First-principles data

## trigonal Ba$_5$V$_5$O$_{14}$ [P$\bar{3}$m1, No. 164], substitutional phosphorus impurity at the vanadium site (site 2 of 3), 1 in 5
r²SCAN results
density of states within about 0.4 eV of the Fermi energy: 0.153 states/eV per atom
degree of spin polarisation around E$_F$: 79.15 %
total magnetic moment per cell: 5 μ_B
maximum site-projected spin moment: 1.877 μ_B

## tetragonal Au$_5$In [P4/mmm, No. 123], substitutional gallium impurity at the indium site, 1 in 4
HSE results
density of states within about 0.4 eV of the Fermi energy: 0.279 states/eV per atom

## monoclinic BaCaSnSb$_2$ [C2, No. 5]
GGA-PBEsol results
density of states within about 0.4 eV of the Fermi energy: 0.430 states/eV per atom
Ba$_2$SnSb$_2$–Ca$_2$SnSb$_2$ mixing energy (Immm endmembers as reference): 34.08 meV per atom

## tetragonal NbPd$_6$Zn [P4/mmm, No. 123], neutral niobium monovacancy, 32-atom cell
GGA-PBEsol results
density of states within about 0.4 eV of the Fermi energy: 0.784 states/eV per atom

## cubic In$_4$Sn$_4$BiSb$_3$ [P$\bar{4}$3m, No. 215]
r²SCAN results
remark: doubtful
density of states within about 0.4 eV of the Fermi energy: 0.334 states/eV per atom

## YIrGe [Pnma]
r²SCAN results
density of states within about 0.4 eV of the Fermi energy: 0.369 states/eV per atom

## monoclinic NbVB$_2$ [Pm, No. 6]
r²SCAN results
density of states within about 0.4 eV of the Fermi energy: 0.285 states/eV per atom
NbB–VB mixing energy (Cmcm endmembers as reference): 49.57 meV per atom

## C40 VSi$_2$
r²SCAN results
density of states within about 0.4 eV of the Fermi energy: 0.441 states/eV per atom

## ScFe4Ga [F-43m]
GGA-PBEsol results
density of states within about 0.4 eV of the Fermi energy: 0.843 states/eV per atom
degree of spin polarisation around E$_F$: -7.22 %
maximum site-projected spin moment: 1.653 μ_B

## TaFeAs [Pnma], Mo substituting for Ta, 1 in 8
r²SCAN+SOC results
density of states within about 0.4 eV of the Fermi energy: 0.527 states/eV per atom

## tetragonal Ce$_2$Ni$_5$C$_3$ [P4/mbm, No. 127]
GGA-PBEsol results
density of states within about 0.4 eV of the Fermi energy: 1.960 states/eV per atom
degree of spin polarisation around E$_F$: 38.61 %
maximum site-projected spin moment: 0.430 μ_B

## trigonal WMoCuAl$_9$ [P312, No. 149], substitutional tin impurity at the aluminum site (site 4 of 4), 1 in 27
mBEEF results
density of states within about 0.4 eV of the Fermi energy: 0.441 states/eV per atom